DFT results

Formula, Symmetry, System, measured, Method, Result
rhombohedral BiFeO3, #161, "bismuth-site tin (Sn_Bi), 1 out of 6", -, PBE, lattice parameter a 5.574 Å; unit-cell parameter c 14.11 Å; mean dopant–neighbour distance over the 6 closest atoms 2.162 Å; relative change in volume per atom -1.212 %
Ti3C2Si, P63/mmc, "N substituting for C, 25% N", -, r2SCAN, lattice parameter a 3.049 Å; unit-cell parameter c 17.67 Å; mean dopant–neighbour distance over the 6 closest atoms 2.127 Å; relative change in volume per atom -1.554 %
Na4SeSO8, F222, -, -, r2SCAN, lattice parameter a 5.986 Å; b-axis lattice constant 9.914 Å; unit-cell parameter c 12.41 Å
KBi2, Fd-3m, "Ge substituting for Bi, 1 in 16", -, r2SCAN, lattice parameter a 9.462 Å; mean dopant–neighbour distance over the 6 closest atoms 3.252 Å; relative change in volume per atom -0.998 %
rhombohedral GaAlO3, #161, "gallium-site silicon (Si_Ga), 1 out of 8", -, PBEsol, lattice parameter a 4.892 Å; unit-cell parameter c 13.24 Å; mean dopant–neighbour distance over the 6 closest atoms 1.838 Å; relative change in volume per atom 0.343 %
monoclinic Ru2O3, #15, "oxygen-site fluorine (F_O) (site 2 of 2), doped with 16.7% fluorine", -, PBE, lattice parameter a 8.478 Å; b-axis lattice constant 5.316 Å; unit-cell parameter c 5.665 Å; mean dopant–neighbour distance over the 4 closest atoms 2.228 Å; relative change in volume per atom 4.227 %
Fe3Ni2, C2/m, -, -, PBEsol, lattice parameter a 11.49 Å; b-axis lattice constant 3.970 Å; unit-cell parameter c 2.421 Å; density 8.681 g/cc; average nearest-neighbor distance ⟨dNN⟩ 2.400 Å; angle β between the conventional lattice vectors a and c 99.22 °
MgZn3O4, P-4m2, -, -, PBE, lattice parameter a 3.278 Å; unit-cell parameter c 9.178 Å
rhombohedral SiGe, #160, "germanium-site phosphorus (P_Ge) (site 2 of 7), doped with 14.3% phosphorus", -, r2SCAN, lattice parameter a 3.928 Å; unit-cell parameter c 65.92 Å; mean dopant–neighbour distance over the 4 closest atoms 2.348 Å; relative change in volume per atom -1.740 %
orthorhombic TaNb3O8, #47, -, -, r2SCAN, lattice parameter a 2.898 Å; b-axis lattice constant 6.981 Å; unit-cell parameter c 6.992 Å; density 6.899 g/cc; average nearest-neighbor distance ⟨dNN⟩ 2.008 Å; average distance between Nb and its 6 nearest neighbours 2.059 Å
CrSi2-type NbGe2, -, -, "a = 4.966, c = 6.781 Å (hexagonal, X-ray diffraction), density = 8.2 g/cm³ (CrSi2 type, x-ray density)", PBE, lattice parameter a 5.005 Å; unit-cell parameter c 6.822 Å; density 8.017 g/cc; average nearest-neighbor distance ⟨dNN⟩ 2.689 Å; minimum interatomic distance 2.683 Å
tetragonal NaLiGaH2, #107, "gallium-site silicon (Si_Ga), 1 out of 5", -, PBE, lattice parameter a 3.015 Å; unit-cell parameter c 14.15 Å; average nearest-neighbor distance at the doped site 1.602 Å; relative change in volume per atom -1.469 %